First-principles data

diffusion of the Ir vacancy in bulk CsCl-type IrAl
functional: PBEsol
remark: not checked against measurements
activation energy for migration: 4.57 eV